First-principles data

Crystal; System; Method; Remark; Vacuum potential energy step change from the unmodified surface, relative to the deep-slab potential [eV]
initially clean Ge(100)-p(2×2) with buckled dimers after adsorption of 12.5 N atoms per nm²; 1.28 nm^2 surface supercell; RPBE//r2SCAN+rVV10; "a rebuilt layer, which a real surface needn't reach; r2SCAN+rVV10 missed its lab check on level shifts"; 0.05
clean TiO2-terminated tetragonal SrTiO3(001) surface after substitution of 0.8 O nm⁻² by 2 F each; 1.21 nm^2 surface supercell; rev-vdW-DF2//r2SCAN+rVV10; -; 0.39
initially bare bixbyite Y2O3(111), after replacing 3.1 O per nm² by S; 1.94 nm² cell; RPBE//r2SCAN+rVV10; -; 1.78